crystal	space group	method	lowest optical phonon at the zone centre (negative if imaginary) [cm⁻¹]
C2H2O4	P21/c	PBEsol+D3	88.81
HgTaPd	P4/nmm	PBEsol	20.95